Computed values

| formula | symmetry | case | theory | remark | formation energy from the elements [eV/atom] |
|---|---|---|---|---|---|
| BVGe2 | R3m | - | DFT (PBEsol) | not the ground state; doubtful: it includes the strain energy of another functional's geometry | 0.7 |
| Pb<sub>2</sub>CGe | P-4m2, #115 | - | rev-vdW-DF2 | - | 1.0 |
| Zr<sub>3</sub>CoNi<sub>4</sub>Si<sub>4</sub> | Pm, #6 | - | DFT (PBEsol) | - | -0.8 |
| HfZr<sub>2</sub>N<sub>3</sub> | P-3m1, #164 | - | TPSS | doubtful: it includes the strain energy of another functional's geometry | -1.9 |
| ordered Zn<sub>0.5</sub>Cd<sub>0.5</sub>SnO<sub>3</sub> | R3, #146 | - | DFT (PBEsol) | - | -1.5 |
| PbGe<sub>2</sub>C | R3m, #160 | - | AM05 | - | 0.7 |
| InTaCl<sub>8</sub> | P2, #3 | - | PBE+D3(BJ) | - | -1.3 |
| Li<sub>2</sub>NbBiO<sub>6</sub> | R3, #146 | R3-type order, 50% pairs of dissimilar atoms | DFT (PBE) | doubtful: it includes the strain energy of another functional's geometry | -1.7 |
| V<sub>5</sub>Ni<sub>3</sub>Ga<sub>18</sub> | Cm, #8 | - | DFT (PBE) | - | -0.1 |
| L12 CuNi<sub>3</sub> | - | - | SevenNet-0 (machine-learned potential) | - | 0.0 |
| ordered Ge<sub>0.75</sub>Si<sub>0.25</sub> | P6<sub>3</sub>mc, #186 | - | DFT (PBE) | - | 0.0 |
| TiGeC<sub>2</sub> | P6<sub>3</sub>mc, #186 | - | DFT-LDA | - | 0.2 |